Compound & Symmetry & Theory & Scattering efficiency of the strongest Raman line above 50 cm⁻¹ in HSE06 [10⁻⁹ per cm and steradian] & Scattering efficiency of all the Raman lines above 50 cm⁻¹, longitudinal ones aside, in HSE06 [10⁻⁹ per cm and steradian] & Share of the strongest Raman line in the spectrum's area, in HSE06 [%] & Highest vibration at Γ, without the longitudinal shift, in HSE06 [cm⁻¹] \\
\hline
KCaLa(O2)F4 & Cm & HSE & 19.7 & 80.2 & 25 & 956 \\
Al2Ca5P6 & No. 55 & HSE & 897.1 & 5914.2 & 15 & 454 \\
WO3 & No. 168 & HSE & 1192.4 & 7380.0 & 16 & 1029 \\